Computed values

Q: What does r²SCAN+rVV10 give for K2PoCl6 in P21/c?
A: The average QTAIM charge of K is 0.87 e, the average QTAIM charge of Po is 2.00 e and the average QTAIM charge of Cl is -0.62 e.

Q: What does DFT (r2SCAN) give for Pd14GaAl in P4/mmm?
A: The average QTAIM charge of Pd is -0.18 e, the average QTAIM charge of Ga is 0.73 e and the average QTAIM charge of Al is 1.84 e.

Q: What does DFT (r2SCAN) give for Ca2Zn2In in C2/m?
A: The average QTAIM charge of Ca is 1.34 e, the average QTAIM charge of Zn is -0.96 e and the average QTAIM charge of In is -0.76 e.

Task: estimate the DFT (r2SCAN) result for Mg2Ag8Sn in C2/m.
Answer: average QTAIM charge of Mg 1.55 e, average QTAIM charge of Ag -0.42 e and average QTAIM charge of Sn 0.28 e

Task: estimate the DFT (r2SCAN) result for Ca2PdIn3 in P63/mmc.
Answer: average QTAIM charge of Ca 1.34 e, average QTAIM charge of Pd -1.12 e and average QTAIM charge of In -0.52 e

Q: What does DFT (r2SCAN) give for Zr4BN2 in Cmcm?
A: The average QTAIM charge of Zr is 1.50 e, the average QTAIM charge of B is -2.09 e and the average QTAIM charge of N is -1.96 e.

Task: estimate the DFT (r2SCAN) result for Pd8AuBi2 in C2/m.
Answer: average QTAIM charge of Pd -0.13 e, average QTAIM charge of Au -0.19 e and average QTAIM charge of Bi 0.63 e

Q: What does DFT (r2SCAN) give for Mg2TaRh5B2 in P4/mbm?
A: The average QTAIM charge of Mg is 1.64 e, the average QTAIM charge of Ta is 1.37 e, the average QTAIM charge of Rh is -0.89 e and the average QTAIM charge of B is -0.09 e.

Q: What does DFT (r2SCAN) give for Rb2Ga2O(PO4)2 in P-1?
A: The average QTAIM charge of Rb is 0.90 e, the average QTAIM charge of Ga is 2.02 e, the average QTAIM charge of P is 3.87 e and the average QTAIM charge of O is -1.51 e.

Q: What does r²SCAN+rVV10 give for K2PdWS4 in Fddd?
A: The average QTAIM charge of K is 0.85 e, the average QTAIM charge of Pd is 0.02 e, the average QTAIM charge of W is 1.65 e and the average QTAIM charge of S is -0.84 e.

Task: estimate the r²SCAN+U result for Na2UNbO6 in P4mm.
Answer: average QTAIM charge of Na 0.90 e, average QTAIM charge of U 2.85 e, average QTAIM charge of Nb 2.84 e and average QTAIM charge of O -1.25 e

Q: What does DFT (r2SCAN) give for Sr2PuHfN4 in P2/m?
A: The average QTAIM charge of Sr is 1.41 e, the average QTAIM charge of Pu is 1.98 e, the average QTAIM charge of Hf is 2.35 e and the average QTAIM charge of N is -1.79 e.